Calculated properties

When LaMn2Si2 in I4/mmm is calculated with r2SCAN meta-GGA, the net moment is 0.0 μB per atom. When it is measured, the saturation moment per atom is 0.616 μB (ThCr2Si2 type, powder, 4.2 K, at 20 kOe, Faraday method).